Calculated properties

- surface reaction SiH2CH3(ads) → SiHCH3(ads) + H(ads) on C49-TiSi2(021) with Si termination (lattice parameters a < c < b): r2SCAN+rVV10//rev-vdW-DF2 (remark: the same calculation in rev-vdW-DF2 missed its lab check) activation energy from the adsorbed reactant 0.41 eV
- the reaction SiClF2* → SiF2* + Cl* on Si-terminated PtSi(011) (axes b < a < c): rev-vdW-DF2 (remark: this method missed its lab check) activation energy from the adsorbed reactant 0.35 eV
- CN* → C* + N* on the Al-terminated (110) surface of Al3Ta: optB88-vdW//rev-vdW-DF2 (remark: the same calculation in rev-vdW-DF2 missed its lab check) activation energy from the adsorbed reactant 1.34 eV
- reaction Ru(CH2CHCHCH2)(PhEt)* → Ru(CH2CHCHCH)(PhEt)* + H* on Ru(0001) precovered with 3.8 NH per nm², 1.59 nm² cell, PhEt: ethylbenzene: r2SCAN+rVV10//rev-vdW-DF2 (remark: the same calculation in rev-vdW-DF2 missed its lab check on clean surfaces' barriers) activation energy from the adsorbed reactant 0.34 eV, E_TS relative to the gas-phase reactant -2.17 eV, ΔΔE_TS (covered − clean, each vs. gas phase) 1.31 eV
- the reaction BH2OC(CH3)(CHC(CH3)(O))* → acac* + BH2* on Co(0001), acac: acetylacetonate: rev-vdW-DF2 (remark: this method missed its lab check) activation energy from the adsorbed reactant 0.86 eV, E_TS relative to the gas-phase reactant -0.79 eV
- Al(N(CH3)2)2(acac)* dissociation into Al(N(CH3)2)2* and acac* on Al/Co-terminated CoAl(110), acac: acetylacetonate: optB88-vdW//rev-vdW-DF2 (remark: the same calculation in rev-vdW-DF2 missed its lab check) activation energy from the adsorbed reactant 0.86 eV, E_TS relative to the gas-phase reactant -1.72 eV
- the reaction CH3C(CH3)CH3* → CH3C(CH2)CH3* + H* on Si-terminated tetragonal WSi2(112): rev-vdW-DF2 (remark: this method missed its lab check) activation energy from the adsorbed reactant 1.76 eV
- reaction TiCpCl2* → TiCl2* + (Cp)* on Al-terminated γ-TiAl(110): rev-vdW-DF2 (remark: this method missed its lab check) activation energy from the adsorbed reactant 1.36 eV
- reaction Mo(C6H6)2* → Mo(cyclo[CCHCHCHCHCH])(C6H6)* + H* on Mo(110) precovered with 4.6 NH per nm², 1.75 nm² cell: RPBE//rev-vdW-DF2 (remark: the reactant is unbound in this method, so this means little) activation energy from the adsorbed reactant 0.87 eV
- the reaction BHOC(CF3)(CHC(CF3)(O))* → hfac* + BH* on Cu(111), hfac: hexafluoroacetylacetonate: optB88-vdW//rev-vdW-DF2 (remark: the same calculation in rev-vdW-DF2 missed its lab check) activation energy from the adsorbed reactant 1.06 eV
- Rh(acac)3* → Rh(acac)2* + acac* on O-precovered Rh(111) (5.1 O/nm²), 1.57 nm² cell, acac: acetylacetonate: r2SCAN+rVV10//rev-vdW-DF2 (remark: the same calculation in rev-vdW-DF2 missed its lab check on clean surfaces' barriers; the energy of spin polarization is rev-vdW-DF2's; DFT didn't follow the whole path; the slab's lower magnetic state isn't used) activation energy from the adsorbed reactant 1.46 eV
- the reaction Ti(NH2)F2* → TiF2* + NH2* on N/Ti-terminated TiN(100): optB88-vdW//rev-vdW-DF2 (remark: the same calculation in rev-vdW-DF2 missed its lab check) activation energy from the adsorbed reactant 1.26 eV